DFT results

Within DD-PBE0 on HSE06 geometries, Nb(Zr) in m-ZrO2 (charge -1, spin 1, about C1 symmetry, nucleus: Zr with 7 O at 2.07 to 2.26 Å, 3.43 Å from the atom with the most spin) is found to have a net spin on the atom (in its Voronoi cell) of 0.010 electrons.
The La(Hf)-W(Hf) associate in monoclinic HfO2 (P2_1/c, #14) (charge +2, spin 1/2, about C1 symmetry, nucleus: Hf with 7 O at 2.01 to 2.56 Å, 2.56 Å from the atom with the most spin) was studied in HSE, where its net spin on the atom (in its Voronoi cell) equals -0.014 electrons, its net s spin on the atom (in its PAW sphere) equals -0.001 electrons, its net p spin on the atom (in its PAW sphere) equals -0.001 electrons and its net d spin on the atom (in its PAW sphere) equals -0.013 electrons.
Within DD-PBE0 on HSE06 geometries, the P(Ge)-P(Si) associate in zinc blende Si0.5Ge0.5 (an ordered alloy, charge +1, spin 1/2, about C3v symmetry, nucleus: P with 3 Ge at 2.38 Å and 1 P at 2.68 Å, part of the defect and with the most spin) is found to have a net spin on the atom (in its Voronoi cell) of 0.281 electrons.
The Al(Si)-Te(Si) associate in diamond cubic Si (charge 0, spin 1/2, about C3v symmetry, nucleus: Si with 4 Si at 2.36 Å, 4.49 Å from the atom with the most spin, mean of 3 alike) was studied in HSE (remark: the cell is far too small for this state), where its net spin on the atom (in its Voronoi cell) equals 0.003 electrons and its net s spin on the atom (in its PAW sphere) equals 0.002 electrons.
In on Sn's site next to In on Sn's site in rutile SnO2 (P42/mnm) (charge -1, spin 1/2, about Cs symmetry, nucleus: Sn with 6 O at 2.01 to 2.12 Å, 2.12 Å from the atom with the most spin) was studied in DD-PBE0 on HSE06 geometries, where its net spin on the atom (in its Voronoi cell) equals -0.006 electrons.
Within PBEsol on HSE06 geometries, the Si(Hf)-H(i) associate in hafnon (HfSiO4) (charge +2, spin 1/2, about C1 symmetry, nucleus: Si with 4 O at 1.58 to 1.67 Å, 1.67 Å from the atom with the most spin) is found to have a net spin on the atom (in its Voronoi cell) of -0.009 electrons.
Pt(C) in cubic diamond (C) (charge +1, spin 1/2, about C3v symmetry, nucleus: Pt with 7 C at 1.86 to 2.52 Å, part of the defect, 1.86 Å from the atom with the most spin) was studied in HSE, where its net spin on the atom (in its Voronoi cell) equals 0.233 electrons, its net p spin on the atom (in its PAW sphere) equals 0.054 electrons and its net d spin on the atom (in its PAW sphere) equals 0.121 electrons.
The C(P)-C(P) associate in zinc blende InP (charge +1, spin 1/2, about Cs symmetry, nucleus: P with 4 In at 2.54 to 2.61 Å, 4.88 Å from the atom with the most spin, mean of 2 alike) was studied in DD-PBE0 on HSE06 geometries (remark: this charge is never the stable one), where its net spin on the atom (in its Voronoi cell) equals 0.031 electrons.
Within HSE, the C(Si)-F(C) associate in 4H-SiC (P6_3mc, #186) (4H polytype, charge +2, spin 1/2, on the hexagonal site of Si and the quasi-cubic site of C, about Cs symmetry, nucleus: Si with 4 C at 1.88 to 1.93 Å, 3.03 Å from the atom with the most spin, mean of 2 alike) is found to have a net spin on the atom (in its Voronoi cell) of 0.017 electrons, a net s spin on the atom (in its PAW sphere) of 0.003 electrons, a net p spin on the atom (in its PAW sphere) of 0.004 electrons and a net d spin on the atom (in its PAW sphere) of 0.002 electrons.
Within PBEsol on HSE06 geometries, Os(Ga) in β-Ga2O3 (C2/m, #12) (charge +1, spin 1, on the Ga site with 6 O at a mean 2.00 Å, about Cs symmetry, nucleus: Ga with 4 O at 1.82 to 1.88 Å, 3.38 Å from the atom with the most spin, mean of 2 alike) is found to have a net spin on the atom (in its Voronoi cell) of 0.008 electrons.
Within HSE, Cr(Ga) in zinc blende GaAs (charge -1, spin 2, about Cs symmetry, nucleus: Ga with 4 As at 2.44 to 2.47 Å, 3.99 Å from the atom with the most spin, mean of 4 alike) is found to have a net spin on the atom (in its Voronoi cell) of 0.009 electrons, a net s spin on the atom (in its PAW sphere) of 0.005 electrons and a net p spin on the atom (in its PAW sphere) of 0.004 electrons.
Within HSE, Co on Hf's site in HfZrO4 (Pc) (polar orthorhombic phase, Hf and Zr in alternate (001) planes, charge -2, spin 3/2, about C1 symmetry, nucleus: Hf with 7 O at 2.04 to 2.30 Å, 3.71 Å from the atom with the most spin) is found to have a net spin on the atom (in its Voronoi cell) of 0.002 electrons and a net d spin on the atom (in its PAW sphere) of 0.002 electrons.
Within PBEsol on HSE06 geometries, Ru(Ga) in zinc blende GaP (charge -1, spin 1, about C3v symmetry, nucleus: Ga with 4 P at 2.34 to 2.37 Å, 3.85 Å from the atom with the most spin, mean of 6 alike) (remark: the ground state is unsure) is found to have a net spin on the atom (in its Voronoi cell) of 0.032 electrons.
Within PBEsol on HSE06 geometries, Zr on Y's site next to a vacancy of O in cubic Y2O3 (Ia-3) (charge 0, spin 1/2, on the Y site with 6 O at a mean 2.28 Å, about C1 symmetry, nucleus: Y with 5 O at 2.26 to 2.32 Å, 3.75 Å from the atom with the most spin) is found to have a net spin on the atom (in its Voronoi cell) of 0.142 electrons.
Within DD-PBE0 on HSE06 geometries, B on Ge's site next to S on Ge's site in diamond-cubic Ge (Fd-3m) (at the measured lattice, charge 0, spin 1/2, about Cs symmetry, nucleus: Ge with 4 Ge at 2.44 to 2.45 Å, 6.1 Å from the atom with the most spin) is found to have a net spin on the atom (in its Voronoi cell) of 0.025 electrons.
The Hf(Al)-V(Al) associate in theta-Al2O3 (charge +1, spin 3/2, on the Al site with 4 O at a mean 1.77 Å and the Al site with 4 O at a mean 1.77 Å, about Cs symmetry, nucleus: Hf with 6 O at 1.98 to 2.16 Å, part of the defect, 3.41 Å from the atom with the most spin) was studied in r²SCAN on HSE06 geometries (remark: the ground state is unsure), where its net spin on the atom (in its Voronoi cell) equals -0.008 electrons.